Calculated properties

| Compound | Space group | System | Theory | Remark | Result | measured |
|---|---|---|---|---|---|---|
| NiPtF₆ | R3̄, rhombohedral | -1.5% isotropic strain within the (101̄0) plane | DFT (r2SCAN) | - | largest single-site spin moment (m_max) 1.732 Bohr magnetons; elastic strain energy 1.680 meV per atom; mean biaxial stress (tension positive) -1.497 GPa | - |
| CeZrPd₂Sb₂ | C2/m, monoclinic | - | DFT (r2SCAN) | - | largest single-site spin moment (m_max) 0.977 Bohr magnetons | - |
| AgNi₂AlO₄ | I4̄2m, tetragonal | +2.4% isotropic strain within the (110) plane | HSE03 | - | largest single-site spin moment (m_max) 1.736 Bohr magnetons; elastic strain energy -118.6 meV per atom; mean biaxial stress (tension positive) 0.245 GPa | - |
| brannerite-type MnV2O6 | C2/m | - | hybrid DFT (HSE06) | - | largest single-site spin moment (m_max) 4.500 Bohr magnetons | - |
| K₂MoCl₄Br₂ | I4/mmm, tetragonal | - | DFT (r2SCAN) | - | largest single-site spin moment (m_max) 1.501 Bohr magnetons | - |
| Fr2MoCuI6 | Fm-3m | at 1 GPa | PBE0 | not the ground state | largest single-site spin moment (m_max) 2.578 Bohr magnetons | - |
| ZnLa₂VO₆ | R3̄, rhombohedral | - | DFT (r2SCAN) | - | largest single-site spin moment (m_max) 0.833 Bohr magnetons | - |
| MnHfF6 | R-3 | - | DFT (r2SCAN) | - | largest single-site spin moment (m_max) 4.450 Bohr magnetons | - |
| ZnCrF₆ | R3̄, rhombohedral | uniaxial [0001] strain of -1.2% | DFT (r2SCAN) | - | largest single-site spin moment (m_max) 1.731 Bohr magnetons; elastic strain energy 0.377 meV per atom; σ (uniaxial, tension positive) -0.832 GPa | - |
| CaMgVI₆ | P312, trigonal | - | HSE06+D3 | - | largest single-site spin moment (m_max) 2.676 Bohr magnetons | - |
| alpha-AuO₂F₆ | - | external pressure of 1 GPa | HSE06+D3(BJ) | - | largest single-site spin moment (m_max) 0.315 Bohr magnetons | - |
| MnS₂ | R3̄m, rhombohedral | - | r2SCAN+rVV10 | - | largest single-site spin moment (m_max) 3.108 Bohr magnetons | MnS2 (pyrite, Pa-3): ordered moment 5 μB (for Mn) |
| VZrPtS₆ | P3m1, trigonal | cell parameters taken from HfZrPtS₆ | HSEsol | - | largest single-site spin moment (m_max) 1.294 Bohr magnetons | - |
| Gd₃RbK₂S₆ | C2/m, monoclinic | - | B1WC | - | largest single-site spin moment (m_max) 6.846 Bohr magnetons | - |
| Sr₂Mn₂OTe₂F₂ | I4/mmm, tetragonal | - | r2SCAN+rVV10 | - | largest single-site spin moment (m_max) 4.130 Bohr magnetons | - |
| Mn3HgTe4 | P1 | +3% uniaxial strain along [010] | HSE12s | - | largest single-site spin moment (m_max) 4.727 Bohr magnetons; elastic strain energy 4.643 meV per atom; σ (uniaxial, tension positive) 1.498 GPa | - |
| NaGdSe2 | R-3m | -1.6% biaxial strain in the (0001) plane | DFT (r2SCAN) | - | largest single-site spin moment (m_max) 7.019 Bohr magnetons; elastic strain energy 4.268 meV per atom; mean biaxial stress (tension positive) -1.673 GPa | - |
| MgNiO₂ | Pmmm, orthorhombic | uniaxial [001] strain of -4.5% | AM05 | - | largest single-site spin moment (m_max) 1.146 Bohr magnetons; elastic strain energy 21.75 meV per atom; σ (uniaxial, tension positive) -18.09 GPa | - |
| ilmenite NiTiO₃ | R3̄, rhombohedral | - | DSH | not the ground state | largest single-site spin moment (m_max) 1.834 Bohr magnetons | ordered moment 2.2 μB (trigonal, for Ni, 4.2 K) |
| MnMg₃Se₄ | P4̄2m, tetragonal | - | hybrid DFT (HSE06) | - | largest single-site spin moment (m_max) 4.492 Bohr magnetons | - |
| MnS | Cmc2₁, orthorhombic | cell parameters taken from MnSe | r2SCANh | - | largest single-site spin moment (m_max) 4.558 Bohr magnetons | unstrained MnS (α, Fm-3m): ordered moment 5 μB (for Mn, 4.2 K) |
| Ag₂FeVS₄ | Amm2, orthorhombic | cell parameters taken from Ag₂FeSnS₄ | DFT (r2SCAN) | - | largest single-site spin moment (m_max) 3.662 Bohr magnetons | - |
| MnTe | Cmc2₁, orthorhombic | - | DFT (LDA) | - | largest single-site spin moment (m_max) 4.473 Bohr magnetons | MnTe (NiAs type, P63/mmc): ordered moment 5 μB (for Mn) |
| CsNa₂CeCl₆ | R3, rhombohedral | - | hybrid DFT (HSE06) | - | largest single-site spin moment (m_max) 0.985 Bohr magnetons | - |